Computed values

Crystal  Case  Theory  Remark  Energy of the minority-spin valence band edge relative to the majority-spin edge [eV]  CBM spin splitting (minority − majority) [eV]
AlAs (F-43m) with Sn on 3.12% of the Al sites (6.8×10²⁰ cm⁻³)  periodic array of neutral dopants, at the undoped r2SCAN lattice, no spin-orbit coupling  HSE06 on r2SCAN geometries  not checked against measurements; unreliable, as the coarse k-mesh may polarize the carriers falsely; its carriers are neither clearly free nor bound  0.010  0.047